Calculated properties

Task: estimate the r²SCAN result for the MgAgAs-type ScAuSn(110) surface (terminated by ScAuSn over ScAuSn).
Answer: outer atoms move out from slab middle (Sc) -0.10 Å, outer atoms move out from slab middle (Au) -0.10 Å and outer atoms move out from slab middle (Sn) 0.24 Å

Q: What does HSE06 give for the H_i defect in orthorhombic MgGeN2?
A: The transition level above valence band (+1/-1) is 3.31 eV and the transition level below conduction band (+1/-1) is 0.83 eV.

Task: estimate the HSE06 result for a random alloy of Sr0.25Ca0.75WO4 (I41/a).
Answer: calculated band gap with spin-orbit coupling 5.75 eV and calculated gap bowing 0.03 eV

Task: estimate the r²SCAN result for the type-II clathrate CsNa2Si17(100) surface (terminated by half a plane of Na over 2 Si).
Answer: surface energy 0.9 J/m²

Q: What does PBE0 give for Vac_O–Si_Al in corundum (Al2O3) (remark: Si_Al–v_O can rearrange into a lower defect)?
A: The binding energy (positive if they attract) (Si_Al(+1) + v_O(+2) → Si_Al–v_O(+3)) is -0.81 eV, the binding energy (positive if they attract) (Si_Al(+1) + v_O(+1) → Si_Al–v_O(+2)) is -0.42 eV, the binding energy (positive if they attract) (Si_Al(+1) + v_O(0) → Si_Al–v_O(+1)) is 0.24 eV and the binding energy (positive if they attract) (Si_Al(-1) + v_O(0) → Si_Al–v_O(-1)) is 1.76 eV.

Task: estimate the r²SCAN result for a random alloy of InV0.5P0.5O4 (Cmcm).
Answer: volume 13 Å³ per atom

Q: What does HSE06 give for interstitial H in Ba3SrO4 (Cmmm)?
A: The transition level above valence band (+1/-1) is 2.75 eV and the transition level below conduction band (+1/-1) is 0.65 eV.

Task: estimate the r2SCAN+rVV10 result for a small electron polaron in monoclinic Ba2CaAl2As4 (C2/m) (remark: no self-trapped carrier was found).
Answer: trapping energy 0.00 eV

Task: estimate the r²SCAN result for F_i–F_i in monoclinic InGaZnO4 (P2/m) (modeled as an ordered alloy).
Answer: transition level above valence band (0/-2) 0.93 eV

Q: What does r²SCAN give for the rhombohedral Mg2CoCr3S8(01-12) surface (R-3m) (terminated by half a plane of Cr over 2 S)?
A: The moment within spheres of topmost atoms (Cr) is 2.09 μB.

Task: estimate the HSE06 result for the Mg_i defect in orthorhombic MgPdPt2O6 (Cmmm) (remark: further charges may be stable).
Answer: transition level above valence band (+2/+1) 1.56 eV and transition level below conduction band (+2/+1) 0.61 eV

Q: What does r2SCAN with HSE06 band edges give for the K_Ba defect in hexagonal Ba5Re3O15Cl (P6_3cm) (Wyckoff 6c, x = 0.26, y = 0, z = 0.24, in the chemical potential limit that most favors the defect)?
A: The formation energy with Fermi level in mid gap is 0.94 eV.

Task: estimate the r2SCAN+rVV10 result for the dilute limit of V doping in delta-Sb2Te (remark: it replaces Sb; with a chemical potential of 0.0 eV for the replaced atom).
Answer: heat of solution from its element -1.14 eV

Task: estimate the r2SCAN+U result for Y2V2O7 (Fd-3m).
Answer: net magnetic moment 0.2 μB per atom

Task: estimate the r²SCAN result for Mg_Ga–B_Ga in wurtzite GaN (P6_3mc).
Answer: transition level above valence band (0/-1) 0.12 eV

Task: estimate the HSE06 result for the Vac_Zr defect in rhombohedral Sc3In3ZrSe8 (R-3m) (remark: further charges may be stable).
Answer: transition level above valence band (0/-1) 0.00 eV, transition level below conduction band (0/-1) 0.29 eV, transition level above valence band (-1/-2) 0.01 eV, transition level below conduction band (-1/-2) 0.28 eV, transition level above valence band (-2/-3) 0.03 eV and transition level below conduction band (-2/-3) 0.26 eV